First-principles data

lone Co ad-atom on Fe(100) | transition-state theory on RPBE (remark: the same calculation in r2SCAN+rVV10 missed its lab check on barriers; the prefactor is assumed, and may be tenfold off) | exchange rate per path with a surface atom at 25 °C 5.1e-05 s⁻¹ | exchange rate per path with a surface atom at 100 °C 0.13 s⁻¹ | exchange rate per path with a surface atom at 250 °C 980 s⁻¹ | exchange rate per path with a surface atom at 400 °C 140000 s⁻¹
lone Pd ad-atom on Ru(10-10) | PBEsol | adatom–Ru bond length (shortest) at the lowest-barrier diffusion transition state 2.40 angstrom | elevation above the unadsorbed surface's outermost atom at the activated state of the easiest hop 1.60 angstrom | q_Bader(TS), lowest-barrier hop -0.17 e | absolute Hirshfeld spin moment of the adatom at the saddle point of the easiest hop 0.00 Bohr magnetons
gas-phase ion-pair formation e⁻ + S(NMe2)2 → S(NMe2)⁻ + NMe2⁺ (rearranged) + e⁻ | B2GP-PLYP-D3(BJ)//ωB97X-D3(BJ) (remark: not checked against measurements) | thermochemical threshold at 0 K 6.63 eV
bare InAs(110), surface In atom (bonded to 3 As, and to N of the adsorbate; 0.2 Å below the adsorbate-free surface's top heavy atom) beside the adsorbed product of the step SiMe3(NMe2) → SiMe3* + NMe2*, coverage 0.64 per nm² | HSE06 ΔSCF on r²SCAN+rVV10 geometries (remark: its lab check passed, but had no case like this; its calibration, in a metal, may not carry over; the product may have lower forms) | In 3d5/2 BE (vs. E_vac of the adsorbate-free surface, one-point calibration to experiment) 448.62 eV